First-principles data

Crystal; System; Method; Remark; Result
Au_5/α-cristobalite SiO₂(101) with 4.9 single Si–OH groups per nm²; lowest-energy structure found, unreacted with the surface; PBEsol; the same calculation in r2SCAN+rVV10 missed its lab check; "energy gain per atom on clustering of isolated adatoms (positive if clustering is favourable) 1.70 eV; energy per atom relative to the bulk metal 1.58 eV; Eb/n relative to isolated gas-phase atoms (positive = bound) 2.15 eV; energy to split into supported clusters of 3 and 2 atoms 1.56 eV"
Mn_6/GaN(101̄0) (clean surface); lowest-energy structure found, unreacted with the surface; PBEsol; "the same calculation in r2SCAN+rVV10 missed its lab check; a larger cell may hold a lower, longer shape; the flat form isn't level"; "energy gain per atom on clustering of isolated adatoms (positive if clustering is favourable) 0.63 eV; E_detach (one atom to an isolated adatom) 0.52 eV; Eb/n relative to isolated gas-phase atoms (positive = bound) 3.14 eV; energy to split into supported clusters of 4 and 2 atoms 0.99 eV; energy to split into supported clusters of 3 and 3 atoms 2.21 eV"
supported Co_4 cluster on bare m-HfO₂(1̄11); lowest-energy structure found, unreacted with the surface; HSE06+D3(BJ)//r2SCAN+rVV10; "the same calculation in r2SCAN+rVV10 missed its lab check; rests on an intact structure that is metastable against reacting with the surface; the program warned about an electronic state"; energy gain per atom on clustering of isolated adatoms (positive if clustering is favourable) 0.79 eV
Rh_6 cluster on the clean α-MoO₃(010) surface; lowest-energy structure found, unreacted with the surface; PBEsol; the same calculation in r2SCAN+rVV10 missed its lab check; "energy gain per atom on clustering of isolated adatoms (positive if clustering is favourable) 0.53 eV; energy per atom relative to the bulk metal 1.92 eV; Eb/n relative to isolated gas-phase atoms (positive = bound) 4.76 eV; energy to split into supported clusters of 4 and 2 atoms 0.42 eV; energy to split into supported clusters of 3 and 3 atoms 0.74 eV"
silver cluster (n = 6) on a monolayer MoS₂ support; lowest-energy structure found, unreacted with the surface; PBEsol; the same calculation in r2SCAN+rVV10 missed its lab check; "energy gain per atom on clustering of isolated adatoms (positive if clustering is favourable) 1.12 eV; E_detach (one atom to an isolated adatom) 1.96 eV; energy per atom relative to the bulk metal 1.14 eV; Eb/n relative to isolated gas-phase atoms (positive = bound) 1.94 eV; energy to split into supported clusters of 4 and 2 atoms 2.16 eV; energy to split into supported clusters of 3 and 3 atoms 2.31 eV"
Fe_6/TiN(100) (clean surface); lowest-energy structure found, unreacted with the surface; RPBE; the same calculation in r2SCAN+rVV10 missed its lab check; "energy gain per atom on clustering of isolated adatoms (positive if clustering is favourable) 1.15 eV; E_detach (one atom to an isolated adatom) 1.33 eV; energy per atom relative to the bulk metal 1.27 eV; Eb/n relative to isolated gas-phase atoms (positive = bound) 3.00 eV; energy to split into supported clusters of 4 and 2 atoms 2.03 eV; energy to split into supported clusters of 3 and 3 atoms 2.62 eV"
Au_2 cluster on hydroxylated α-Al₂O₃(0001) with 15.3 bridging OH groups per nm²; lowest-energy structure found, unreacted with the surface; PBEsol; the same calculation in r2SCAN+rVV10 missed its lab check; "energy gain per atom on clustering of isolated adatoms (positive if clustering is favourable) 1.22 eV; E_detach (one atom to an isolated adatom) 2.43 eV; energy per atom relative to the bulk metal 1.67 eV; Eb/n relative to isolated gas-phase atoms (positive = bound) 2.07 eV"
cluster of 3 W atoms on the clean Ta termination of θ-TaN(0001); lowest-energy structure found, unreacted with the surface; r2SCAN+rVV10; "this method missed its lab check; the program warned about an electronic state; the slab's magnetism may be an artefact"; "energy gain per atom on clustering of isolated adatoms (positive if clustering is favourable) 0.50 eV; E_detach (one atom to an isolated adatom) 0.66 eV; energy per atom relative to the bulk metal 1.37 eV; Eb/n relative to isolated gas-phase atoms (positive = bound) 6.98 eV"
Ru2 cluster on Cu(100); lowest-energy structure found, unreacted with the surface; RPBE; the same calculation in r2SCAN+rVV10 missed its lab check; "energy gain per atom on clustering of isolated adatoms (positive if clustering is favourable) 0.69 eV; E_detach (one atom to an isolated adatom) 1.38 eV; energy per atom relative to the bulk metal 2.10 eV; Eb/n relative to isolated gas-phase atoms (positive = bound) 3.87 eV"
a 3-atom Ti cluster on monolayer 1T-HfS2; lowest form found, unreacted with the surface; PBEsol; "the same calculation in r2SCAN+rVV10 missed its lab check; a cluster changed between flat and heaped in this method"; "energy gain per atom on clustering of isolated adatoms (positive if clustering is favourable) -0.05 eV; E_detach (one atom to an isolated adatom) -0.01 eV; energy per atom relative to the bulk metal 0.54 eV; Eb/n relative to isolated gas-phase atoms (positive = bound) 5.28 eV"
Pt_4 cluster on the bare WC(0001) surface with W as the outermost layer; lowest-energy structure found, unreacted with the surface; PBEsol; "the same calculation in r2SCAN+rVV10 missed its lab check; a larger cell may hold a lower, longer shape"; "energy gain per atom on clustering of isolated adatoms (positive if clustering is favourable) 0.12 eV; E_detach (one atom to an isolated adatom) 0.19 eV; energy per atom relative to the bulk metal -0.67 eV; energy to split into supported clusters of 2 and 2 atoms 0.35 eV"
Sn6 cluster on Ru(0001); lowest-energy structure found, unreacted with the surface; RPBE; the same calculation in r2SCAN+rVV10 missed its lab check; "energy gain per atom on clustering of isolated adatoms (positive if clustering is favourable) 0.11 eV; E_detach (one atom to an isolated adatom) 0.09 eV; Eb/n relative to isolated gas-phase atoms (positive = bound) 3.99 eV; energy to split into supported clusters of 4 and 2 atoms 0.05 eV; energy to split into supported clusters of 3 and 3 atoms -0.02 eV"
Rh_5/RuO₂(110) (clean surface); lowest-energy structure found, unreacted with the surface; RPBE; "the same calculation in r2SCAN+rVV10 missed its lab check; the slab's magnetism may be an artefact"; "energy gain per atom on clustering of isolated adatoms (positive if clustering is favourable) 1.24 eV; E_detach (one atom to an isolated adatom) 2.03 eV; energy per atom relative to the bulk metal 1.22 eV; Eb/n relative to isolated gas-phase atoms (positive = bound) 3.76 eV; energy to split into supported clusters of 3 and 2 atoms 2.92 eV"
adsorbed iridium cluster of 5 atoms on graphene; lowest-energy structure found, unreacted with the surface; r2SCAN+rVV10; this method missed its lab check; "energy gain per atom on clustering of isolated adatoms (positive if clustering is favourable) 2.77 eV; E_detach (one atom to an isolated adatom) 3.73 eV; energy per atom relative to the bulk metal 3.63 eV; Eb/n relative to isolated gas-phase atoms (positive = bound) 3.95 eV; energy to split into supported clusters of 3 and 2 atoms 4.13 eV"
supported Sb_2 cluster on bare β-phase Mo₂N(001); lowest-energy structure found, unreacted with the surface; PBEsol; the same calculation in r2SCAN+rVV10 missed its lab check; "energy gain per atom on clustering of isolated adatoms (positive if clustering is favourable) -0.86 eV; E_detach (one atom to an isolated adatom) -1.71 eV; Eb/n relative to isolated gas-phase atoms (positive = bound) 4.07 eV"
2-atom Pt cluster on the clean buckled-dimer Si(100)-p(2×2) surface; lowest energy found, reactions with the surface allowed; rev-vdW-DF2; "the same calculation in r2SCAN+rVV10 missed its lab check; an atom lies within the surface; it reacts with the surface, and a lower structure may well be missing"; energy gain per atom on clustering of isolated adatoms (positive if clustering is favourable) 0.05 eV
W_2/MgO(100) (clean surface); lowest-energy structure found, unreacted with the surface; rev-vdW-DF2; the same calculation in r2SCAN+rVV10 missed its lab check; "energy gain per atom on clustering of isolated adatoms (positive if clustering is favourable) 2.11 eV; E_detach (one atom to an isolated adatom) 4.23 eV; energy per atom relative to the bulk metal 4.95 eV; Eb/n relative to isolated gas-phase atoms (positive = bound) 3.79 eV"
a 3-atom Bi cluster on monolayer WSe2; lowest form found, unreacted with the surface; PBEsol; the same calculation in r2SCAN+rVV10 missed its lab check; "energy gain per atom on clustering of isolated adatoms (positive if clustering is favourable) 1.74 eV; E_detach (one atom to an isolated adatom) 2.45 eV; Eb/n relative to isolated gas-phase atoms (positive = bound) 2.00 eV"
a 2-atom Ru cluster on Ti(0001); lowest form found, unreacted with the surface; RPBE; "the same calculation in r2SCAN+rVV10 missed its lab check; the slab's magnetism may be an artefact"; "energy gain per atom on clustering of isolated adatoms (positive if clustering is favourable) -0.07 eV; E_detach (one atom to an isolated adatom) -0.13 eV; energy per atom relative to the bulk metal -0.33 eV; Eb/n relative to isolated gas-phase atoms (positive = bound) 6.30 eV"
a 6-atom Sn cluster on Ta(110); lowest form found, unreacted with the surface; r2SCAN+rVV10; this method missed its lab check; "energy gain per atom on clustering of isolated adatoms (positive if clustering is favourable) 0.33 eV; E_detach (one atom to an isolated adatom) 0.46 eV; Eb/n relative to isolated gas-phase atoms (positive = bound) 4.66 eV; energy to split into supported clusters of 4 and 2 atoms 0.32 eV; energy to split into supported clusters of 3 and 3 atoms 0.54 eV"
Rh_5/1T-PtSe₂ (monolayer); lowest-energy structure found, unreacted with the surface; rev-vdW-DF2; "the same calculation in r2SCAN+rVV10 missed its lab check; rests on an intact structure that is metastable against reacting with the surface"; "energy gain per atom on clustering of isolated adatoms (positive if clustering is favourable) 0.74 eV; E_detach (one atom to an isolated adatom) 1.16 eV; energy per atom relative to the bulk metal 2.00 eV; Eb/n relative to isolated gas-phase atoms (positive = bound) 4.11 eV"
cluster of 6 Ti atoms on a 1L h-BN sheet; lowest-energy structure found, unreacted with the surface; r2SCAN+rVV10; this method missed its lab check; "energy gain per atom on clustering of isolated adatoms (positive if clustering is favourable) 1.85 eV; E_detach (one atom to an isolated adatom) 2.37 eV; energy per atom relative to the bulk metal 2.19 eV; Eb/n relative to isolated gas-phase atoms (positive = bound) 2.68 eV; energy to split into supported clusters of 4 and 2 atoms 3.66 eV; energy to split into supported clusters of 3 and 3 atoms 2.99 eV"
silver cluster (n = 4) on a monolayer WS₂ support; lowest-energy structure found, unreacted with the surface; PBEsol; the same calculation in r2SCAN+rVV10 missed its lab check; "energy gain per atom on clustering of isolated adatoms (positive if clustering is favourable) 0.96 eV; E_detach (one atom to an isolated adatom) 1.46 eV; energy per atom relative to the bulk metal 1.45 eV; Eb/n relative to isolated gas-phase atoms (positive = bound) 1.64 eV; energy to split into supported clusters of 2 and 2 atoms 1.37 eV"
supported W_3 cluster on bare β-phase Si₃N₄(0001); lowest-energy structure found, unreacted with the surface; rev-vdW-DF2; "the same calculation in r2SCAN+rVV10 missed its lab check; the surface is metastable, as it has a lower form"; "energy gain per atom on clustering of isolated adatoms (positive if clustering is favourable) 0.24 eV; energy per atom relative to the bulk metal 1.43 eV; Eb/n relative to isolated gas-phase atoms (positive = bound) 7.30 eV"